tetragonal Cs2O4U [I4/mmm] (gap: HSE06, wavelength: 589, thickness: 500) was studied in PBE with spin-orbit coupling, by independent particles and with the shift to HSE06's gap, at long wavelengths, where its long-wave refractive index by independent particles with spin-orbit coupling equals 1.94 and its long-wave birefringence by independent particles with spin-orbit coupling equals 0.012.
Lu2AgAuTe4 [P21] (gap: HSE06, wavelength: 589, thickness: 500) was studied in PBE with spin-orbit coupling, by independent particles and with the shift to HSE06's gap, at long wavelengths, where its long-wave refractive index by independent particles with spin-orbit coupling equals 3.24 and its long-wave birefringence by independent particles with spin-orbit coupling equals 0.271.
Within r²SCAN with spin-orbit coupling, by independent particles and with the shift to HSE06's gap, at long wavelengths, monoclinic CsORb [C2/m] (gap: HSE06, wavelength: 589, thickness: 500) is found to have a long-wave refractive index by independent particles with spin-orbit coupling of 1.92 and a long-wave birefringence by independent particles with spin-orbit coupling of 0.057.